Simulation summary

Stillinger-Weber (force field) predicts that zinc-blende CdS [F-43m, no. 216] (under uniaxial strain of +3.6% in the [111] direction, other dimensions fixed) has a strain energy per atom of 11.91 meV/atom and a uniaxial stress (+ tensile, − compressive) of 4.188 GPa.

PET-OMAD-S (machine-learned potential) gives B1 ScN (+2% uniaxial strain parallel to [001]) a strain energy per atom of 4.794 meV/atom and a uniaxial stress (+ tensile, − compressive) of 6.647 GPa.

GFN1-xTB (tight binding) gives trigonal SiGe [P-3m1, no. 164] (+2.4% uniaxial strain parallel to [0001]) a strain energy per atom of 5.453 meV/atom and a uniaxial stress (+ tensile, − compressive) of 3.103 GPa.

optB88-vdW predicts that B2 RuAl (biaxial ε∥ = +0.8%, (001) plane) (remark: doubtful) has a strain energy per atom of 1.544 meV/atom.

PBEsol predicts that tetragonal InAl2P2As [I-4m2, no. 119] (biaxial ε∥ = +1.5%, (001) plane) has a strain energy per atom of 3.285 meV/atom and an average in-plane stress (tensile positive) of 1.530 GPa.

GFN1-xTB (tight binding) gives zinc-blende InP [F-43m] (+1.5% biaxial strain in the (001) plane) a strain energy per atom of 2.810 meV/atom and an average in-plane stress (tensile positive) of 1.124 GPa.

PET-OMat-S (machine-learned potential) gives rock-salt CaTe (+2% equibiaxial strain in (001), other strain components zero) a strain energy per atom of 7.341 meV/atom and an average in-plane stress (tensile positive) of 1.668 GPa.

bond-order (force field) predicts that zinc-blende CdSe (biaxial ε∥ = +0.5%, (001) plane) has a strain energy per atom of 0.285 meV/atom and an average in-plane stress (tensile positive) of 0.296 GPa.

rev-vdW-DF2 gives CuAu-ordered InGaP2 (+3% equibiaxial strain in (001), other strain components zero) a strain energy per atom of 18.30 meV/atom and an average in-plane stress (tensile positive) of 4.027 GPa.

LDA gives tetragonal Al2PAs [P-4m2, no. 115] (biaxial ε∥ = +4.5%, (001) plane) a strain energy per atom of 30.23 meV/atom and an average in-plane stress (tensile positive) of 4.868 GPa.

PBE+D4 gives Al [Fm-3m] (+1.5% biaxial strain in the (001) plane, other dimensions held) (remark: doubtful: the k-mesh, or the interpolation on it, may be too coarse) a strain energy per atom of 5.100 meV/atom and an average in-plane stress (tensile positive) of 3.130 GPa.

SevenNet-l3i5 (machine-learned potential) gives L12 PtCu3 (biaxial ε∥ = +1.5%, (111) plane) a strain energy per atom of 5.164 meV/atom and an average in-plane stress (tensile positive) of 4.116 GPa.

PBEsol+D3(BJ) predicts that Mg2Si [Fm-3m] (-0.75% biaxial strain in the (001) plane) has a strain energy per atom of 1.087 meV/atom and an average in-plane stress (tensile positive) of -1.141 GPa.

PET-MAD-S 1.6+D3(BJ) (machine-learned potential) predicts that rock-salt CaO [Fm-3m, no. 225] (+0.8% uniaxial strain parallel to [111]) has a strain energy per atom of 0.461 meV/atom and a uniaxial stress (+ tensile, − compressive) of 1.422 GPa.

PET-MAD-S 1.6+D3(BJ) (machine-learned potential) gives rhombohedral AlBNP [R3m, no. 160] (+3% [1-100]/[0001] shear strain) a strain energy per atom of 2.643 meV/atom and a shear stress σs of 2.516 GPa.

LAK gives rhombohedral AlBNAs [R3m, no. 160] (+2.4% equibiaxial strain in (10-10), other strain components zero) a strain energy per atom of 16.50 meV/atom and an average in-plane stress (tensile positive) of 8.668 GPa.